Simulation summary

Compound, Space group, Functional, Heat capacity per unit mass at constant volume and 298 K [J g⁻¹ K⁻¹]
Cu1 H4 O12 S2 Tb2, "P2_1/c, No. 14", r²SCAN, 0.500